First-principles data

Crystal; Case; Method; Remark; ΔEB(Ni 2p3/2) relative to the substrate line [eV]
bare, unpassivated NiSi(010) (space group No. 62, Pnma setting, b shortest); "surface Ni atom (bonded to 5 Si, and to W of the adsorbate; 0.1 Å below the adsorbate-free surface's top heavy atom) beside reacted WCl6 (split into Cl4W (on Ni and Si) and 2 × Cl (on Si)), coverage 0.89 per nm²"; PBEsol ΔSCF on r²SCAN+rVV10 geometries; "its lab check passed, but had no case like this; the thin slab distorts; the surface is metastable, as it has a lower form; other products may be lower"; -0.47